First-principles data

compound; expt.; functional; calculated energy gap [eV]
rutile hafnium oxide; HfO2 (phase not stated): band gap = 5.8 eV (approximate value); r²SCAN+rVV10; 4.5